* CaI2 (P-3m1), on the r2SCAN+rVV10 structure: RPA energy of cohesion 3.17 eV/atom; vs measured: cohesive energy 221.3 kcal/mol, or 3.199 eV per atom
* CoS2 (Pa-3), on the r2SCAN structure: RPA energy of cohesion 3.63 eV/atom
* NaClO3 (P213): DFT-r2SCAN energy of cohesion 2.89 eV/atom
* RbAuI3 (C2/m): DFT-r2SCAN energy of cohesion 2.36 eV/atom
* VTl3S4 (I-43m): DFT-r2SCAN energy of cohesion 3.58 eV/atom
* spinel In2HgS4: DFT-r2SCAN energy of cohesion 3.07 eV/atom
* CsCl-type RuHf: DFT-r2SCAN energy of cohesion 7.24 eV/atom
* Rb3Sb2Br9 (P-3m1): r2SCAN+rVV10 energy of cohesion 2.80 eV/atom
* hexagonal GaPtMn: DFT-r2SCAN energy of cohesion 4.56 eV/atom
* CuLaOSe (P4/nmm): r2SCAN+rVV10 energy of cohesion 5.73 eV/atom
* orthorhombic perovskite PbSrO3: DFT-r2SCAN energy of cohesion 4.56 eV/atom
* GdB6 (Pm-3m): DFT-r2SCAN energy of cohesion 6.38 eV/atom